DFT results

| formula | symmetry | case | functional | remark | result |
|---|---|---|---|---|---|
| ordered In<sub>0.75</sub>Al<sub>0.25</sub>As | P-43m | Al-site W, atomically ordered alloy | r2SCAN+rVV10 | the spin is unsure | N<sub>unpaired</sub> (q = +2) 1; N<sub>unpaired</sub> (q = +1) 2; local magnetic moment on the W atom in charge state +2, within its PAW sphere 0.81 μB; local magnetic moment on the W atom in charge state +1, within its PAW sphere 1.52 μB |
| Na–Re pair (neutral atoms, isolated) | - | lowest-lying state found, measured from the free-atom dissociation limit | scalar-relativistic ωB97M-V | not checked against measurements | interatomic potential at 0.6 Å 655.5 eV; interatomic potential at 0.7 Å 377.1 eV; interatomic potential at 0.8 Å 231.5 eV |
| polar orthorhombic (Pca21) HfO2 with Ti on 6.25% of the cation sites | - | clamped to the polar phase's (001) plane at -2% biaxial strain, in its own lowest orientation, one quasi-random Hf30Ti2O64 cell | r2SCAN+rVV10 | not checked against measurements | total energy relative to the ferroelectric orthorhombic (Pca2_1) film -21.4 meV per formula unit |
| non-crystalline In–Ga–Zn oxide with [In]:[Ga]:[Zn] = 1:4:1 | - | O atom (neighbours Ga at 1.84 Å (which has 4 O), Ga at 1.90 Å (5 O), Ga at 1.91 Å (3 O); 2.96 Å from the defect) at an O vacancy (charge 0; the missing O was bonded to 1 In and 2 Ga; nearest metals Ga at 1.3 Å, Ga at 1.7 Å, In at 2.5 Å, Ga at 3.1 Å and Ga at 3.4 Å) | LAK on r2SCAN geometries | such values missed their lab check; a learned potential made the glass; the sign means little, as η is near 1 | ¹⁷O NMR quadrupolar coupling parameter C_Q 5.01 MHz; asymmetry parameter η of the electric field gradient tensor 0.91 |
| AlTi | P4/mmm | freestanding nanowire (growth direction [001], diameter 0.45 nm), indices of the four-atom cell, 4 atoms per repeat, as Al2Ti2, 300 K, current along the wire | PBEsol on rescaled r2SCAN geometries | not checked against measurements; very sensitive to the Fermi level | ballistic conductance G<sub>b</sub> 1.56 G₀; Sharvin conductance per unit area 0.774 ×10¹⁵ S/m²; ballistic conductance per unit area relative to bulk 1.04; conductivity normalised by its bulk value at the same constant τ 1.00; ratio of majority-spin to total ballistic conductance 66 % |
| dried non-crystalline SiO<sub>2</sub> featuring exposed, strained Si sites and free OH groups at an areal density of 1.4 nm⁻² | - | reaction O-H* + Hf(NEtMe)4 → O-Hf(NEtMe)3* + HNEtMe (Hf(NEtMe)4 = tetrakis(ethylmethylamido)hafnium), cell footprint 1.45 nm², gas pressure set to 10 Pa | transition-state theory on optB88-vdW//r2SCAN+rVV10 | r2SCAN+rVV10 missed its lab check on sticking probabilities; no saddle was found; one patch of a glass that a learned potential made; the path is probably at a poor site; the slab has a lower form; with estimated vibrations | log10 of the site-normalized net reaction rate in s⁻¹ at 150 °C, with competing channels neglected -2.6; log10 of the site-normalized net reaction rate in s⁻¹ at 250 °C, with competing channels neglected 1.0; log10 of the site-normalized net reaction rate in s⁻¹ at 350 °C, with competing channels neglected 3.2; log10 of the site-normalized net reaction rate in s⁻¹ at 450 °C, with competing channels neglected 3.9 |
| reaction Al(CH<sub>3</sub>)<sub>2</sub>Cl* + ScI<sub>3</sub>* → Al(CH<sub>3</sub>)<sub>2</sub>ClI* + ScI<sub>2</sub>* on the Al/Sc-terminated Al<sub>3</sub>Sc(111) surface | - | - | rev-vdW-DF2 | this method missed its lab check; only an estimate, as no saddle converged | activation energy relative to the separately adsorbed reactants 1.31 eV |
| gas-phase dissociative electron attachment e⁻ + nBuOH → CH3CH2CH2CHOH⁻ + H | - | parent molecule: 1-butanol | ωB97M-V//ωB97X-D3(BJ) | not checked against measurements | thermochemical threshold at 0 K 4.10 eV |
| non-crystalline In–Ga–Zn oxide with [In]:[Ga]:[Zn] = 3:1:1 | - | O atom (neighbours Zn at 1.92 Å (which has 4 O), Zn at 1.94 Å (4 O), Zn at 1.96 Å (4 O), In at 2.17 Å (6 O); 2.98 Å from the defect) at an O vacancy (charge 0; the missing O was bonded to 2 In and 2 Zn; nearest metals In at 1.7 Å, Zn at 2.1 Å, In at 2.2 Å, Zn at 2.6 Å and Ga at 3.2 Å) | LAK on r2SCAN geometries | such values missed their lab check; a learned potential made the glass | ¹⁷O NMR quadrupolar coupling parameter C_Q 1.94 MHz; asymmetry parameter η of the electric field gradient tensor 0.33 |
| Mo(110) with 3.6 F/nm² on the terrace | - | etch step *MoO2 + *F → MoO2F(g) (the Mo is an adatom, and takes F from the terrace), 1.12 nm² surface cell | r2SCAN+rVV10 | not checked against measurements; a higher saddle may lie on the way; the open-shell product is less sure | overall barrier including desorption (largest rise from any state to a later one) 5.67 eV |
| m-HfO<sub>2</sub> | - | vacant Hf site, M<sub>tot</sub> = 0 μ_B at q = 0, M<sub>tot</sub> = 1 μ_B at q = -1 | DD-r2SCAN | - | (0/−1) charge transition level above the VBM 2.26 eV; (0/−1) charge transition level below the CBM 4.32 eV |
| InMe3 adsorbed on a free monolayer of WSe2 | - | molecular adsorbate, areal density 0.66 nm⁻² | HSE06-D3//r2SCAN+rVV10 | not checked against measurements | binding energy to the surface (negative if bound) -0.88 eV |
| a-Si<sub>3</sub>N<sub>4</sub> with 4.3 NH<sub>2</sub>/nm² and 4.3 NH/nm² | - | SiHCl3 adsorbed, 1.16 nm² supercell | transition-state theory on rev-vdW-DF2//r2SCAN+rVV10 | not checked against measurements; includes a surface proton's move; one patch of a glass that a learned potential made; the slab has a lower form | molecular desorption activation energy from the local Arrhenius slope at 250 °C 0.74 eV; log10 of the molecular desorption rate constant in s⁻¹ at 150 °C 9.2; log10 of the molecular desorption rate constant in s⁻¹ at 250 °C 10.9; log10 of the molecular desorption rate constant in s⁻¹ at 350 °C 12.0; log10 of the molecular desorption rate constant in s⁻¹ at 450 °C 12.8 |
| aqueous cleavage of the Si-Si bond of SiH2(OH)-SiH2PH2 (a cluster model of phosphorus-doped silicon) by HF2⁻ | - | 3 extra explicit H2O, [etchant] = 1 M, associative pathway | ωB97M-V/SMD//B3LYP-D4 | this method missed its lab check | contribution of the gas-phase electronic energy to Δ‡G at T = 25 °C -91.1 kJ mol⁻¹; continuum solvation contribution to ΔG‡ at 25 °C 96.2 kJ mol⁻¹; zero-point correction to the Gibbs free energy barrier at 25 °C 7.7 kJ mol⁻¹; thermal enthalpy contribution to the Gibbs free energy of activation at 25 °C -1.8 kJ mol⁻¹; entropy correction (-TΔS) to the Gibbs activation energy at 25 °C 55.7 kJ mol⁻¹ |
| gaseous Te(iPr)2⁻ | - | doublet, in loosely held pieces, anion of: diisopropyltellurium | ωB97X-D3(BJ) | the ion is at best metastable | Hirshfeld charge on Te -0.58 e; Hirshfeld spin population ρ<sub>spin</sub>(Te) 0.02 |
| amorphous Al2O3 with 7.2 F per nm² | - | reaction F* + SiMe3(NMe2) → NMe2* + SiMe3F (SiMe3(NMe2) = (dimethylamino)trimethylsilane), 1.11 nm² cell, gas at 10 Pa | transition-state theory on ωB97M-V//r2SCAN+rVV10 | r2SCAN+rVV10 missed its lab check on sticking probabilities; one patch of a glass that a learned potential made; other bonds change too; the slab has a lower form | log10 of the site-normalized net reaction rate in s⁻¹ at 150 °C, with competing channels neglected -10.4; log10 of the site-normalized net reaction rate in s⁻¹ at 250 °C, with competing channels neglected -5.3; log10 of the site-normalized net reaction rate in s⁻¹ at 350 °C, with competing channels neglected -3.0; log10 of the site-normalized net reaction rate in s⁻¹ at 450 °C, with competing channels neglected -2.8 |
| clean W(110) | - | ordered monolayer of the carboxylic acid C11H5F17O2 (R-COOH → RCOO* + ½ H2, R = 1H,1H,2H,2H-perfluorodecyl), packing density 2.36 molecules/nm², 1 per supercell | r2SCAN+rVV10 on rev-vdW-DF2 geometries | this kind of calculation missed its lab check; such changes were mostly too negative | WF shift vs. uncoated substrate -1.51 eV |
| the transition state of the gas-phase protolysis MoO2Br2 + HI → MoO2BrI + HBr | - | singlet path | ωB97X-D3(BJ) | - | Mo-Br distance (breaking bond) 2.63 Å; breaking-bond Mo-Br MBO 0.67; H-I distance (breaking bond) 1.79 Å; breaking-bond H-I MBO 0.59; Mo···I separation in the nascent bond 2.84 Å; Mayer's bond order for the nascent molybdenum-iodine bond 0.66 |
| bixbyite In2O3 | Ia-3 | Cr on In's site, C2-symmetric In site, charge +1, 2 unpaired electrons | HSE06 hybrid DFT | - | interatomic separation r(Cr-O) for the 2 O atoms closest to Cr 1.90 Å; radial force constant k<sub>r</sub> between Cr and each of its 2 nearest O neighbours 4.2 eV/Å²; distance from Cr to each of its 3rd to 4th closest O neighbors 1.92 Å; radial force constant per pair for the 3rd to 4th shortest Cr–O distances 3.7 eV/Å²; d(Cr–O) for the 5th–6th nearest O atoms 2.11 Å; radial spring constant between chromium and the 5th to 6th closest oxygen atoms 0.1 eV/Å² |
| tetragonal P42/nmc Hf<sub>0.5</sub>Zr<sub>0.5</sub>O<sub>2</sub> with Y substituting 6.25% of the cation sites and charge-compensating vacancies on 1.56% of the O sites | - | coherent with the (111) plane of the polar phase at -2% biaxial strain, in its own most stable orientation, one SQS supercell (Hf<sub>15</sub>Zr<sub>15</sub>Y<sub>2</sub>O<sub>63</sub>) | r2SCAN meta-GGA | the same calculation in r2SCAN+rVV10 missed its lab check; the tetragonal cell is distorted, and is tetragonal only on average | total energy relative to the ferroelectric orthorhombic (Pca2_1) film 1.1 meV per formula unit |
| single antimony solute atom on a substitutional site 4.4 Å below the (111) surface of iridium | - | - | rev-vdW-DF2 | this method missed its lab check on pure metals | E<sub>subst</sub> for Sb replacing Ir, with μ(Sb) = E(SbH<sub>3</sub>, gas) − (3/2)E(H<sub>2</sub>, gas) and μ(Ir) = E(solid Ir) per atom -0.12 eV |
| gaseous SiCl2(PMe3) | - | name: dichloro(trimethylphosphine)silicon | CCSD(T)//ωB97X-D3(BJ) | not checked against measurements | ionization energy without geometry relaxation 7.84 eV; IE_ad 7.11 eV; AEA 0.17 eV; anion vertical electron detachment energy (VEDE) 2.15 eV |
| CH<sub>3</sub>I(ads) → CH<sub>3</sub>(ads) + I(ads) on Ni-terminated δ-Ni<sub>2</sub>Si(100) (axes b < a < c) | - | - | harmonic transition-state theory on optB88-vdW//rev-vdW-DF2 | the same calculation in rev-vdW-DF2 missed its lab check on barriers | decadic logarithm of the forward rate coefficient in s⁻¹ at 200 °C 8.0; decadic logarithm of the forward rate coefficient in s⁻¹ at 300 °C 8.8; decadic logarithm of the forward rate coefficient in s⁻¹ at 400 °C 9.4; log10 of the reverse rate constant in s⁻¹ at 300 °C, per site at unit coverages -1.2; log10 of the reaction probability per gas-surface collision at 300 °C 0.0 |
| Al<sub>2</sub>O<sub>3</sub>/SiO<sub>2</sub>/Si(001) | - | Si atom (bonded to 4 Si at 2.34 to 2.42 Å; 1.7 Å into the Si from the Si/SiO2 interface at the channel's lower face) in a stack | PBEsol ΔSCF on HSE06 geometries | atoms' shifts narrowly missed their lab check; one small model of the interface; the frozen core made Si's shifts 12% too large in test molecules | Si 2p chemical shift from the average binding energy in the bulk-like region of the elemental Si -0.12 eV; Si 2p binding energy shift without final-state screening, measured from the average line inside the silicon -0.21 eV; final-state term of ΔE<sub>B</sub>(Si 2p) relative to the mean line in the Si interior 0.09 eV |
| gas-phase reaction ZrFCl3 → ZrCl3 + F | - | - | r2SCAN-D4//PBE0-D3(BJ) | not checked against measurements | reaction enthalpy for bond cleavage at 298 K 634.6 kJ mol⁻¹ |
| perovskite-structured PbTiO<sub>3</sub> | - | (001) film, -2% epitaxial strain, P4mm phase, pseudocubic a ≤ b, monodomain, at constant strain and T = 0 K | DFT-LDA | the same calculation in r2SCAN+rVV10 missed its lab check; the cell is polar, so this may be a frozen ferroelectric's response; r2SCAN+rVV10 missed a lab check of how strain shifts anatase's soft mode | field-induced polarization perpendicular to the film at 1 MV/cm, for the softer field polarity 2.65 μC cm⁻²; energy-storage density W at 1 MV/cm normal to the film in the softer sense 1.36 J/cm³ |
| Si nitride Si-N scission by HCl (Si(NH<sub>2</sub>)<sub>3</sub>-NHSiH<sub>3</sub> cluster, aqueous phase) | - | with 3 additional explicit waters, etchant as a preformed complex at 1 M, direct adduct-free alternative to the lowest pathway located | PBE0-D3(BJ)/SMD//B3LYP-D4 | this method missed its lab check; ωB97M-V's Si-N barriers are far below those from measured etch rates | Gibbs energy of activation at 25 °C taken as the largest increase from the reactants or any preceding minimum 134.7 kJ mol⁻¹ |
| amorphous InGaZnO4 with 6.9 OH per nm² | - | Cl atom (in Cl4Ta; bonded to Ta; accepting an H bond from O; one of 2 alike) of reacted TaCl5 (split into Cl4Ta (on In and O) and Cl (on Ga)), coverage 0.86 per nm² | r2SCAN ΔSCF on r2SCAN+rVV10 geometries | its lab check passed, but had no case like this; one small patch, and a learned potential made the glass; the surface is metastable, as it has a lower form; other products may be lower | BE(Cl 2p3/2) relative to E<sub>vac</sub> of the surface prior to adsorption (single-line experimental calibration) 203.53 eV |
| clean monoclinic ZrO<sub>2</sub>(-111) | - | ordered monolayer of the phosphonic acid C12H27O3P (R-PO(OH)2 → RPO3H* + H*, R = dodecyl, H* on a surface anion) | BEEF-vdW on rev-vdW-DF2 geometries | this kind of calculation missed its lab check; at one density or more, a proton has passed between the heads, so the equation gives their average form; at one density or more, protons moved, so the layer isn't quite the equation's product | packing density with the lower energy per molecule (2.25 vs. 4.51) 2.25 molecules/nm² |
| elementary step CH<sub>3</sub>CHC(O)CHCHC* + * → CH<sub>2</sub>CHC(O)CHCHC* + H* on Rh(211) | - | - | harmonic transition-state theory on r2SCAN+rVV10//rev-vdW-DF2 | the same calculation in rev-vdW-DF2 missed its lab check on barriers; the slab's lower magnetic state isn't used | decadic logarithm of the forward rate coefficient in s⁻¹ at 200 °C 10.8; decadic logarithm of the forward rate coefficient in s⁻¹ at 300 °C 11.1; decadic logarithm of the forward rate coefficient in s⁻¹ at 400 °C 11.3; log10 of the reverse rate constant in s⁻¹ at 300 °C, per site at unit coverages 6.7 |
| gas-phase dissociation nBuOH → CH2CH2OH + C2H5 | - | parent molecule: 1-butanol | r2SCAN-D4//ωB97X-D3(BJ) | not checked against measurements | BDE at 0 K 3.32 eV |
| amorphous In-Zn oxide (In:Zn = 1:1) | - | O atom (bonded to 3 In and 1 Zn; 2.77 Å from the defect) at an O vacancy holding two H (charge 0; as two H on metals; the missing O was bonded to 2 In and 1 Zn; nearest metals Zn at 1.9 Å, In at 2.0 Å, In at 2.1 Å, In at 3.1 Å and In at 3.4 Å) | r2SCAN meta-GGA | such values missed their lab check; a learned potential made the glass; includes a lasting rearrangement of the glass | ¹⁷O NMR quadrupolar coupling parameter C_Q -2.18 MHz; asymmetry parameter η of the electric field gradient tensor 0.49 |